Formula & Symmetry & Functional & Calculated band-gap energy [eV] \\
\hline
triclinic TiSnS₂Se₂ & P1 & r²SCAN & 0.0 \\
trigonal GeSi₂C₃ & P3m1 & HSE06 & 2.4 \\
orthorhombic Li₃BrCl₂ & Imm2 & HSE06 & 6.3 \\
Ag2Zn2AlGaTe6 & P1 & mBJ & 1.0 \\